DFT results

monoclinic GaAlO3(001) (slab thickness = 5.6 Å) was studied in PBE, where its CBM depth below vacuum equals 5.34 eV. Pt2CuZn(110) (space group Fm-3m) (slab thickness = 8.5 Å) was studied in PBEsol, where its workfunction equals 5.18 eV. A (11-20)-oriented surface of calcium cyanamide (CaCN2) (space group R-3m) (slab thickness = 7.4 Å) was studied in r2SCAN, where its CBM depth below vacuum equals 1.29 eV. A neutral N interstitial in AlN (space group Fm-3m) (32-atom cell) was studied in PBEsol, where its total spin magnetic moment of the cell equals 1 μB and its largest local magnetic moment (spin contribution) equals 0.261 μB. A two-dimensional (2D) nanosheet of CdZnCl2Br2 (space group Cm) (1L) was studied in LDA, where its CBM depth below vacuum equals 3.88 eV. Within PBE+D3, K4Pb2P2BrCl (space group Immm) (remark: doubtful: the k-mesh, or the interpolation on it, may be too coarse) is found to have a highest Gamma-point phonon wavenumber of the calculated cell of 268.9 1/cm. Within MEAM (force field), PdNi (space group P-6m2) is found to have a volume per atom of 13.2 Å³/atom. Hf3Ti2MoN6 (space group P-62m) was studied in PET-MAD-S 1.6 (machine-learned potential), where its G_Hill equals 194.0 GPa, its Hill-averaged Young's modulus equals 461.8 GPa, its highest Gamma-point phonon wavenumber of the calculated cell equals 702.6 1/cm, its ΔE_mix vs. P-6m2 HfTiN2 and P-6m2 HfMoN2 equals -61.35 meV/atom, its Poisson's ratio (Hill) equals 0.190 and its polycrystalline longitudinal sound velocity equals 6.885 km s⁻¹.